Calculated properties

## Si₃H₈(a) → SiH₃SiHSiH₃(a) + H(a) on the Si-terminated (110) face of Mo₃Si
harmonic transition-state theory on optB88-vdW//rev-vdW-DF2 results
remark: the same calculation in rev-vdW-DF2 missed its lab check on barriers; an adsorbate has partly split; it probably has a faster way to split
log10 of the backward rate constant in s⁻¹ (300 °C, per site at unit coverages): 8.1